PBEsol gives a neutral F interstitial in Hg2STe [I-42d] (32-atom cell, from the pure elements) a defect formation energy of -1.29 eV. PET-MAD-S 1.6 (machine-learned potential) predicts that a neutral Sc-on-Ga antisite (Sc_Ga) in Ga2 O1 Sc6 [#225] (36-atom supercell, elemental reference states) has a defect formation energy of 2.26 eV.